1. amorphous HfO2 with 6.7 OH/nm², reaction [C4H4N]* + HfCp(NMe2)3 → NMe2* + [C4H4N]Hf(C5H5)(NMe2)2 (HfCp(NMe2)3 = (cyclopentadienyl)tris(dimethylamido)hafnium) at a full inhibitor layer of pyrrole (bound by pyrrole + OH* → C4H4N* + H2O; 3.3 per nm²), less one molecule per cell,, supercell area of 1.19 nm²: ωB97M-V//r2SCAN+rVV10 (remark: not checked against measurements; from a constrained structure, not a true saddle; one patch of a glass that a learned potential made) apparent barrier (transition state vs. separated reactants) -0.35 eV, surface reaction barrier starting from the adsorbed state 1.14 eV
2. amorphous Si3N4 with 4.3 NH2 and 4.3 NH per nm², reaction N-H* + MoO2Cl2 → N-MoO2Cl* + HCl at a full inhibitor layer of 1,2,4-triazole (bound by triazole + NH2* → C2H2N3* + NH3; 3.4 per nm²), less one molecule per cell,, 1.16 nm² cell: rev-vdW-DF2//r2SCAN+rVV10 (remark: not checked against measurements; its edge-sharing tetrahedra may be unusually reactive; one patch of a glass that a learned potential made; the slab has a lower form) apparent barrier (transition state vs. separated reactants) 0.40 eV, surface reaction barrier starting from the adsorbed state 1.65 eV, ΔE_rxn (separated reactants → adsorbed products) 0.27 eV, overall reaction energy, separated reactants to separated products 0.51 eV
3. amorphous Al2O3 with 7.2 OH/nm², reaction OH* + pyrrole → NC4H4* + H2O, supercell area of 1.11 nm²: ωB97M-V//r2SCAN+rVV10 (remark: r2SCAN+rVV10 missed its lab check on barriers; one patch of a glass that a learned potential made; other bonds change too; the slab has a lower form) apparent barrier (transition state vs. separated reactants) 0.08 eV
4. amorphous SiO2 with 4.1 OH/nm², reaction O-H* + RuCpEt(CO)2 → O-Ru(C5H5)(CO)2* + C2H6 (RuCpEt(CO)2 = dicarbonyl(cyclopentadienyl)(ethyl)ruthenium) at a full inhibitor layer of (dimethylamino)trimethylsilane (bound by SiMe3(NMe2) + H* → SiC3H9* + C2H7N; 2.8 per nm²), less one molecule per cell,, supercell area of 1.45 nm²: HSE06-D3(BJ)//r2SCAN+rVV10 (remark: not checked against measurements; a spectator ligand has slipped on or left its metal; one patch of a glass that a learned potential made; the slab has a lower form) apparent barrier (transition state vs. separated reactants) 2.09 eV, surface reaction barrier starting from the adsorbed state 2.90 eV, shift of the transition-state energy by the inhibitor, inhibited less uninhibited surface, each at its best site 2.03 eV
5. W(110) (clean surface), reaction HfCl4 → HfCl3* + Cl* at a full inhibitor layer of butyltrihydroxysilane (bound by Si(nBu)(OH)3 → SiC4H11O3* + ½ H2; 5.4 per nm²), supercell area of 1.48 nm²: r2SCAN+rVV10 (remark: not checked against measurements; the inhibitors move aside, over an unknown barrier; the top may be a constrained point on the way into the layer) apparent barrier (transition state vs. separated reactants) 2.97 eV, shift of the transition-state energy by the inhibitor, inhibited less uninhibited surface, each at its best site 5.99 eV
6. amorphous hydrogenated silicon nitride (SiN:H) with 20 atomic percent hydrogen (simulation cell Si44N62H26), reaction Si-H + H2O → Si-OH + H2 of one molecule with one Si-H bond, averaged over 3 representative bonds: rev-vdW-DF2 on r2SCAN+rVV10 geometries (remark: barely checked against measurements; the glass is a bond-switching model; probably about 0.2 eV too low, to judge by coupled cluster on molecules) relative TS energy ΔETS (w.r.t. the gas-phase reactant and guest-free glass) 1.54 eV, activation energy relative to the molecule's lowest-energy state next to the bond 2.18 eV
7. bare Ru(0001), reaction AlMe3 → C3H8Al* + H* (by C-H scission; AlMe3 = trimethylaluminium) at a full inhibitor layer of bis(dimethylamino)dimethylsilane (bound by SiMe2(NMe2)2 → SiC6H17N2* + ½ H2; 1.9 per nm²), 1.57 nm² cell: rev-vdW-DF2//r2SCAN+rVV10 (remark: not checked against measurements; an unconfirmed saddle; other bonds change too; the inhibitors move aside, over an unknown barrier) apparent barrier (transition state vs. separated reactants) -0.54 eV, surface reaction barrier starting from the adsorbed state 0.39 eV, shift of the transition-state energy by the inhibitor, inhibited less uninhibited surface, each at its best site 0.75 eV
8. bare TiN(100), reaction [C4H9S]* + Mo(C6H6)2 → [C4H9S]Mo(C6H6)* + C6H6 at a full inhibitor layer of butanethiol (bound by BuSH → C4H9S* + ½ H2; 5.6 per nm²), 1.78 nm² cell: r2SCAN+rVV10 (remark: not checked against measurements; a structure isn't fully relaxed; from a constrained structure, not a true saddle; its electronic state is in doubt; the reference layer relaxed to a lower form) apparent barrier (transition state vs. separated reactants) 5.25 eV
9. Cu(111) (clean surface), reaction Hf(NEtMe)4 → Hf(NEtMe)3* + NEtMe* (Hf(NEtMe)4 = tetrakis(ethylmethylamido)hafnium) at a full inhibitor layer of ethanol (bound by EtOH → C2H5O* + ½ H2; 4.7 per nm²), less one molecule per cell,, supercell area of 1.48 nm²: rev-vdW-DF2//r2SCAN+rVV10 (remark: not checked against measurements; from a constrained structure, not a true saddle; the inhibitors move aside, over an unknown barrier) apparent barrier (transition state vs. separated reactants) -0.16 eV, surface reaction barrier starting from the adsorbed state 0.65 eV, shift of the transition-state energy by the inhibitor, inhibited less uninhibited surface, each at its best site 0.70 eV